Q: What does r2SCAN+rVV10 give for Cs$_2$NaSbBr$_6$ [Fm-3m]?
A: The total magnetic moment per atom is 0.0 μB/atom.

Q: What does DFT-HSE06 give for Hf$_9$TiSnO$_{21}$ [P-1]?
A: The calculated E$_g$ is 2.7 eV.

Task: estimate the DFT-r2SCAN result for Rh7CuGe8 [Pm].
Answer: theoretical density 9.37 g cm⁻³, E$_{hull}$ (compound itself excluded from the hull) -5 meV per atom, atomisation energy per atom 5.06 eV atom⁻¹ and total DOS at the Fermi energy 0.30 per eV per atom

Q: What does r2SCAN+rVV10 give for the cubic perovskite BaNbO$_3$ (211) surface [Pm-3m]?
A: The WF is 2.6 eV.